Simulation summary

baddeleyite-type hafnium dioxide, niobium–tin defect pair (Nb_Hf–Sn_Hf), lowest-energy configuration for each charge state by HSE06 (remark: the supercell may bias an open shell's anisotropy; not checked against measurements) → slope of the formation energy with tensile biaxial strain in the (001) plane (charge -2, Fermi level at the valence band top) -273 meV/%, slope of the formation energy with tensile strain under uniaxial stress along [100] (charge -2, Fermi level at the valence band top) -163 meV/%
hafnium zirconate (Pc, #7), carbon–lanthanum defect pair (C_O–La_Zr), atomically ordered alloy, global-minimum geometry for each charge state q by DD-r2SCAN (remark: the supercell may bias an open shell's anisotropy; not checked against measurements) → slope of the formation energy with tensile biaxial strain in the (001) plane (charge 0) -246 meV/%, slope of the formation energy with tensile strain under uniaxial stress along [100] (charge 0) -97 meV/%
bixbyite yttrium(III) oxide, fluorine–germanium defect pair (F_O–Ge_Y), lowest-energy configuration for each charge state by HSE06 (remark: the supercell may bias an open shell's anisotropy; not checked against measurements) → slope of the formation energy with tensile biaxial strain in the (001) plane (charge -1, Fermi level at the valence band top, minimum over orientations) -101 meV/%, slope of the formation energy with tensile biaxial strain in the (001) plane (charge -1, Fermi level at the valence band top, maximum over orientations) -44 meV/%, slope of the formation energy with tensile strain under uniaxial stress along [110] (charge -1, Fermi level at the valence band top, minimum over orientations) -61 meV/%, slope of the formation energy with tensile strain under uniaxial stress along [110] (charge -1, Fermi level at the valence band top, maximum over orientations) 15 meV/%
alpha-Al2O3 (R-3c), C on Al's site next to La on Al's site, in its lowest form at each charge by r2SCAN (remark: the supercell may bias an open shell's anisotropy; not checked against measurements) → slope of the formation energy with tensile biaxial strain in the (001) plane (charge 0) -695 meV/%, slope of the formation energy with tensile strain under uniaxial stress along [100] (charge 0, minimum over orientations) -346 meV/%, slope of the formation energy with tensile strain under uniaxial stress along [100] (charge 0, maximum over orientations) -179 meV/%
β-trisilicon tetranitride (P63/m, #176), magnesium–hydrogen defect pair (Mg_Si–H_i), lowest-energy configuration for each charge state by DD-r2SCAN (remark: the supercell may bias an open shell's anisotropy; not checked against measurements) → slope of the formation energy with tensile biaxial strain in the (001) plane (charge 0) -307 meV/%, slope of the formation energy with tensile strain under uniaxial stress along [100] (charge 0, minimum over orientations) -163 meV/%, slope of the formation energy with tensile strain under uniaxial stress along [100] (charge 0, maximum over orientations) -41 meV/%
α-quartz SiO2 (P3221), Mg on Si's site next to interstitial Li, in its lowest form at each charge by HSE06 (remark: the supercell may bias an open shell's anisotropy; not checked against measurements) → slope of the formation energy with tensile biaxial strain in the (001) plane (charge 0) -118 meV/%, slope of the formation energy with tensile strain under uniaxial stress along [100] (charge 0, minimum over orientations) -83 meV/%, slope of the formation energy with tensile strain under uniaxial stress along [100] (charge 0, maximum over orientations) -9 meV/%
cassiterite (tin(IV) oxide), aluminum–aluminum defect pair (Al_Sn–Al_Sn), lowest-energy configuration for each charge state by HSEsol (remark: the supercell may bias an open shell's anisotropy; not checked against measurements) → slope of the formation energy with tensile biaxial strain in the (001) plane (charge -1, Fermi level at the valence band top) 155 meV/%, slope of the formation energy with tensile strain under uniaxial stress along [100] (charge -1, Fermi level at the valence band top) 31 meV/%
hexagonal La2O3 (P-3m1), Hf on La's site next to N on O's site, in its lowest form at each charge by r2SCAN (remark: the supercell may bias an open shell's anisotropy; not checked against measurements) → slope of the formation energy with tensile biaxial strain in the (001) plane (charge +3, Fermi level at the valence band top) 61 meV/%, slope of the formation energy with tensile strain under uniaxial stress along [100] (charge +3, Fermi level at the valence band top, minimum over orientations) -7 meV/%, slope of the formation energy with tensile strain under uniaxial stress along [100] (charge +3, Fermi level at the valence band top, maximum over orientations) 30 meV/%